crystal & symmetry & method & E$_f$ [eV per atom] \\
\hline
GaZrTe & I4/mmm & r2SCAN+rVV10 & -0.8 \\